Computed values

1. Cd3Y4Fe2 (P2/m): r²SCAN mean radius of the first coordination shell around the cadmium site 3.397 angstrom
2. monoclinic La3Zn2Cd4 (C2/m): GGA-PBEsol mean radius of the first coordination shell around the cadmium site 3.109 angstrom
3. triclinic Cd3GeO4 (P1): r²SCAN (remark: doubtful: a label or description may not fit the structure that was computed) mean radius of the first coordination shell around the cadmium site 2.209 angstrom
4. Au4Ag2Cd3 (C2/m): GGA-PBEsol mean radius of the first coordination shell around the cadmium site 2.911 angstrom
5. monoclinic Pb4Cd4Se2Te3S3 (Pm): GGA-PBEsol (remark: doubtful: the result may have an error that comes from the set-up or the analysis) mean radius of the first coordination shell around the cadmium site 2.940 angstrom